Computed values

intermetallic NiAgCu₅(100) surface (No. 107), 6.6 Å film; r2SCAN (remark: doubtful: it includes the strain energy of another functional's geometry); surface energy σ: 1.7 J m⁻²